Computed values

Calculations on an As substitutional on Te in sphalerite zinc telluride (in the growth that favours it most, with chemical potentials relative to the elements of -0.2 eV for As and -0.87 eV for Te) with r²SCAN+rVV10 with HSE06 band edges (remark: not checked against measurements) yield an E_form at the VBM (q = +1) of 1.44 eV, an E_form at the VBM (q = -1) of 1.04 eV and a formation energy for EF in the middle of the band gap of -0.12 eV.
Calculations on Sb on Si's site in Si2ON2 (space group Cmc21) (in the growth that favours it most, with chemical potentials relative to the elements of 0 eV for Sb and -1.69 eV for Si) with r²SCAN with HSE06 band edges + a polaron self-interaction correction (remark: not converged with the cell's size; not checked against measurements) yield an E_form at the VBM (q = 0) of 4.97 eV and a formation energy for EF in the middle of the band gap of 4.97 eV.
Calculations on interstitial N in HfZrO4 (space group P-1) (an ordered alloy, with the pure elements as reservoirs) with HSE06 (remark: a lower state may be missing; the guest may have taken a host atom's site; not checked against measurements) yield an E_form at the VBM (q = -3) of 14.57 eV.
Calculations on a W substitutional on C in 4H-silicon carbide (on the 2b site with 4 Si neighbours at a mean 1.88 Å, with the pure elements as reservoirs) with HSE06 (remark: a hybrid suits this metal reservoir poorly; not checked against measurements) yield an E_form at the VBM (q = -1) of 12.19 eV.
Calculations on a W substitutional on Y in YAl3N4 (space group Cm, no. 8) (an ordered alloy, in the growth that favours it most, with chemical potentials relative to the elements of 0 eV for W and -2.83 eV for Y) with r²SCAN with HSE06 band edges (remark: the host itself is unstable; the chemical potentials are unsure; not checked against measurements) yield an E_form at the VBM (q = +2) of -4.49 eV, an E_form at the VBM (q = +1) of -2.20 eV, an E_form at the VBM (q = 0) of 0.79 eV, an E_form at the VBM (q = -1) of 4.74 eV, an E_form at the VBM (q = -2) of 8.63 eV and a formation energy for EF in the middle of the band gap of -0.78 eV.
With r²SCAN+rVV10 with HSE06 band edges, we obtain for interstitial K in 2H-tungsten disulphide (space group P63/mmc, no. 194) (in the growth that favours it most, with chemical potentials relative to the elements of -1.25 eV for K) (remark: a lower state may be missing; not converged with the cell's size; not checked against measurements) an E_form at the VBM (q = +1) of 1.64 eV and a formation energy for EF in the middle of the band gap of 2.42 eV.
With r²SCAN with HSE06 band edges, we obtain for interstitial Ru in ferroelectric LN (in the growth that favours it most, with chemical potentials relative to the elements of 0 eV for Ru) (remark: a lower state may be missing; the guest may have taken a host atom's site; not checked against measurements) an E_form at the VBM (q = +3) of -7.18 eV and an E_form at the VBM (q = +2) of -4.36 eV.
With r²SCAN with HSE06 band edges + a hydrogenic model with r²SCAN's band mass, we obtain for interstitial Zn in bixbyite indium(III) oxide (space group Ia-3, no. 206) (in the growth that favours it most, with chemical potentials relative to the elements of -0.21 eV for Zn) (remark: a lower state may be missing; not checked against measurements) an E_form at the VBM (q = +1) of -0.63 eV and an E_form at the VBM (q = 0) of 1.95 eV.
Calculations on N on F's site in rhombohedral YOF (space group R-3m) (in the growth that favours it most, with chemical potentials relative to the elements of -1.03 eV for N and -5.22 eV for F) with r²SCAN with HSE06 band edges (remark: an unsure finite-size correction; not checked against measurements) yield an E_form at the VBM (q = +4) of -3.10 eV.
With r²SCAN with HSE06 band edges, we obtain for a C substitutional on O in β-gallium(III) oxide (on the 4i site with 3 Ga neighbours at a mean 1.87 Å, in the growth that favours it most, with chemical potentials relative to the elements of 0 eV for C and -3.37 eV for O) (remark: an unsure finite-size correction; not checked against measurements) an E_form at the VBM (q = +4) of -3.82 eV.
Calculations on a Sn substitutional on Hf in hafnia (HfO2) (space group P42/nmc, no. 137) (in the growth that favours it most, with chemical potentials relative to the elements of 0 eV for Sn and -5.63 eV for Hf) with r²SCAN with HSE06 band edges (remark: not checked against measurements) yield an E_form at the VBM (q = 0) of 0.57 eV, an E_form at the VBM (q = -1) of 5.33 eV, an E_form at the VBM (q = -2) of 9.18 eV and a formation energy for EF in the middle of the band gap of 0.57 eV.
Calculations on Mo on Y's site in YAG (Y3Al5O12) (space group Ia-3d) (in the growth that favours it most, with chemical potentials relative to the elements of -0.06 eV for Mo and -5.37 eV for Y) with r²SCAN with HSE06 band edges (remark: an unsure finite-size correction; not checked against measurements) yield an E_form at the VBM (q = +3) of -5.18 eV.
Calculations on a Re substitutional on Mo in 2H-molybdenum diselenide (with chemical potentials relative to the elements of 0 eV for Re and 0 eV for Mo) with r²SCAN+rVV10 with HSE06 band edges (remark: not checked against measurements) yield an E_form at the VBM (q = +1) of 0.80 eV, an E_form at the VBM (q = 0) of 1.85 eV, an E_form at the VBM (q = -1) of 3.22 eV and a formation energy for EF in the middle of the band gap of 1.50 eV.
Calculations on Cu on As's site in As2Se3 (space group C2/m) (on the 4i site with 6 Se neighbours at a mean 2.68 Å, in the growth that favours it most, with chemical potentials relative to the elements of -0.33 eV for Cu and -0.22 eV for As) with r²SCAN+rVV10 with HSE06 band edges (remark: not checked against measurements) yield an E_form at the VBM (q = +2) of 0.46 eV, an E_form at the VBM (q = 0) of 0.79 eV, an E_form at the VBM (q = -1) of 1.01 eV, an E_form at the VBM (q = -2) of 1.61 eV and a formation energy for EF in the middle of the band gap of 0.48 eV.
Calculations on a Hf substitutional on Ti in rhombohedral BTO (space group R3m, no. 160) (in the growth that favours it most, with chemical potentials relative to the elements of -1.49 eV for Hf and -0.29 eV for Ti) with r²SCAN with HSE06 band edges (remark: not checked against measurements) yield an E_form at the VBM (q = 0) of 0.12 eV and a formation energy for EF in the middle of the band gap of 0.12 eV.
Calculations on an Al substitutional on Mo in molybdenite (molybdenum disulphide) (space group P63/mmc, no. 194) (with the pure elements as reservoirs) with HSE06 (remark: a lower state may be missing; a hybrid suits this metal reservoir poorly; not checked against measurements) yield an E_form at the VBM (q = -2) of 4.50 eV.
Calculations on a C substitutional on P in ZB indium(III) phosphide (in the growth that favours it most, with chemical potentials relative to the elements of 0 eV for C and -0.71 eV for P) with r²SCAN+rVV10 with HSE06 band edges + a hydrogenic model with r²SCAN's band mass (remark: not checked against measurements) yield an E_form at the VBM (q = 0) of 3.07 eV.
With r²SCAN with HSE06 band edges, we obtain for a P substitutional on Al in GaAl7N8 (space group Cm, no. 8) (an ordered alloy, on the 4b site with 4 N neighbours at a mean 1.89 Å, in the growth that favours it most, with chemical potentials relative to the elements of -0.78 eV for P and -2.23 eV for Al) (remark: not checked against measurements) an E_form at the VBM (q = +2) of -3.45 eV, an E_form at the VBM (q = 0) of 4.57 eV, an E_form at the VBM (q = -1) of 9.38 eV, an E_form at the VBM (q = -2) of 14.09 eV and a formation energy for EF in the middle of the band gap of 1.78 eV.
With r²SCAN with HSE06 band edges + a polaron self-interaction correction, we obtain for a K substitutional on Al in alpha-aluminum oxide (space group R-3c, no. 167) (in the growth that favours it most, with chemical potentials relative to the elements of -2.77 eV for K and -6.62 eV for Al) (remark: not converged with the cell's size; not checked against measurements) an E_form at the VBM (q = -1) of 9.29 eV.
With r²SCAN+rVV10 with HSE06 band edges, we obtain for an As substitutional on Ge in α-germanium monotelluride (space group R3m, no. 160) (in the growth that favours it most, with chemical potentials relative to the elements of -0.05 eV for As and -0.08 eV for Ge) (remark: the defect may not keep this charge in a larger cell; not checked against measurements) an E_form at the VBM (q = -1) of 1.64 eV.
Calculations on a Sb substitutional on Ce in fluorite cerium dioxide (in the growth that favours it most, with chemical potentials relative to the elements of -0.57 eV for Sb and -7.25 eV for Ce) with r²SCAN with HSE06 band edges (remark: not checked against measurements) yield an E_form at the VBM (q = +1) of -1.17 eV and a formation energy for EF in the middle of the band gap of 0.65 eV.
With r²SCAN with HSE06 band edges, we obtain for a C substitutional on Al in zinc-blende aluminium phosphide (in the growth that favours it most, with chemical potentials relative to the elements of 0 eV for C and -1.49 eV for Al) (remark: not checked against measurements) an E_form at the VBM (q = +1) of 2.41 eV, an E_form at the VBM (q = -1) of 6.25 eV, an E_form at the VBM (q = -2) of 8.99 eV and a formation energy for EF in the middle of the band gap of 3.55 eV.
Calculations on interstitial Mo in cubic yttria (space group Ia-3, no. 206) (in the growth that favours it most, with chemical potentials relative to the elements of 0 eV for Mo) with r²SCAN with HSE06 band edges (remark: a lower state may be missing; not checked against measurements) yield an E_form at the VBM (q = +2) of -2.12 eV, an E_form at the VBM (q = +1) of 1.03 eV and an E_form at the VBM (q = 0) of 5.20 eV.
Calculations on interstitial Ag in ZB gallium(III) arsenide (in the growth that favours it most, with chemical potentials relative to the elements of 0 eV for Ag) with r²SCAN with HSE06 band edges + a hydrogenic model with r²SCAN's band mass (remark: a lower state may be missing; not checked against measurements) yield an E_form at the VBM (q = 0) of 2.82 eV.